{"compound": "double hexagonal close-packed Ce", "method": "DFT-r2SCAN", "real dielectric function ε1(633 nm)": -10, "imaginary part of the relative permittivity at 633 nm": 46}
{"compound": "Y3Zn4Ga4", "space_group": "Immm", "method": "DFT-r2SCAN", "real dielectric function ε1(633 nm)": 7.9, "imaginary part of the relative permittivity at 633 nm": 25}
{"compound": "Eu2Tc2O7", "space_group": "Fd-3m", "method": "DFT-r2SCAN", "real dielectric function ε1(633 nm)": 5.9, "imaginary part of the relative permittivity at 633 nm": 1.8}
{"compound": "Zr3CSb", "space_group": "Cmcm", "method": "DFT-r2SCAN", "real dielectric function ε1(633 nm)": 1.4, "imaginary part of the relative permittivity at 633 nm": 16}